First-principles data

one-shot HSE06 on r2SCAN+rVV10 orbitals and geometries gives an unsupported 5-cation-layer Hf₀.₅Zr₀.₅O₂ (101) slab cleaved from the tetragonal P42/nmc phase (indices based on a 3.6 × 3.6 × 5.2 Å unit cell, layered Hf/Zr ordering, 1 adsorbed HCl per face, 45 Å² surface cell) (remark: this method missed its lab check; sensitive to the arrangement of H; the k-mesh can miss a band edge) a depth of the bulk valence band maximum below the average of the two surface vacuum levels of 8.84 eV.
r2SCAN+rVV10 gives an unsupported 4-cation-layer (011) slab cleaved from ferroelectric o-ZrO₂ (Pca21) (c as the polar axis, 1 O²⁻ taken from the negative surface and placed on the positive one per 1×2 cell of area 76 Å², polarity that of the as-cut slab) (remark: not checked against measurements; the film left that phase as it relaxed, and what it became depends on the search; the k-mesh can miss a band edge) an ionization energy (IE) of the surface toward which the polarization points of 6.58 eV, an IP on the negative side of the polarization of 5.87 eV, a P+ surface electron affinity of 2.77 eV, an electron affinity (negative polarization face) of 2.05 eV and a theoretical bandgap (counting any surface states) of 3.82 eV.
r2SCAN+rVV10 predicts that a rhombohedral HfO₂ (111) slab model (space group R3, No. 146, 4 cation layers, no substrate) (5.1 × 5.1 × 5.1 Å cell setting, bare surfaces identified by the as-cleaved polarization direction) (remark: not checked against measurements; the film left that phase as it relaxed, and what it became depends on the search; the k-mesh can miss a band edge) has an ionization energy (IE) of the surface toward which the polarization points of 5.49 eV, an IP on the negative side of the polarization of 7.29 eV, a P+ surface electron affinity of 2.13 eV, an electron affinity (negative polarization face) of 3.94 eV and a theoretical bandgap (counting any surface states) of 3.35 eV.
r2SCAN+rVV10 predicts that an isolated slab of 6 cation layers cleaved from bulk brookite TiO₂ parallel to (100) (indices for (a, b, c) = (9.2, 5.4, 5.1) Å, 1 H₂O(ads) per 28 Å² on each side) (remark: the same calculation in HSE06 missed its lab check; sensitive to the arrangement of H; the k-mesh can miss a band edge) has a depth of the bulk valence band maximum below the average of the two surface vacuum levels of 7.44 eV.
r2SCAN+rVV10 gives the 2-cation-layer rutile (P42/mnm) GeO₂(101) slab in vacuum (clean surface) (remark: not checked against measurements; the film left that phase as it relaxed, and what it became depends on the search; the k-mesh can miss a band edge) an ionisation potential averaged over the two faces of 8.56 eV, an electron affinity averaged over both surfaces of 4.54 eV and a theoretical bandgap (counting any surface states) of 4.02 eV.